Ir(CH2CHCH2) adsorbed on the Ir (100) facet was studied in r2SCAN+rVV10//rev-vdW-DF2 (remark: the same calculation in rev-vdW-DF2 missed its lab check), where its formation energy (against Ir(s), CH4(g) and H2(g)) equals 2.22 eV.